RuCuBi2O6 [R3] | PBEsol+SOC (remark: not the ground state) | max. abs. orbital moment on a single atom: 0.026 μ_B
CoB [P63/mmc], on the lattice of IrB | r2SCAN+SOC | max. abs. orbital moment on a single atom: 0.042 μ_B
vanadium telluride VTe₂ [#164], strained +3.6% in shear between [11̄00] and [0001] | r2SCAN+SOC | max. abs. orbital moment on a single atom: 0.022 μ_B
CrFe2Pd2 [I4/mmm] | PBEsol+SOC (remark: doubtful) | max. abs. orbital moment on a single atom: 0.064 μ_B
MoRu [Pm-3m] | PBEsol+SOC | max. abs. orbital moment on a single atom: 0.006 μ_B
Ni-Au-Ag compound Ni₃Au₃Ag₂ [#42] | r2SCAN+SOC | max. abs. orbital moment on a single atom: 0.054 μ_B